Computed values

LaLuSe3 (Cmcm) | rev-vdW-DF2 | heat of formation: -1.97 eV atom⁻¹